Calculated properties

We ran vdW-DF on KH₂PO₃S (Cm) (under biaxial strain of +3% in the (001) plane, other dimensions fixed) and found that its strain energy is 5.128 meV atom⁻¹ and its mean in-plane normal stress in the tension-positive convention is 1.688 GPa.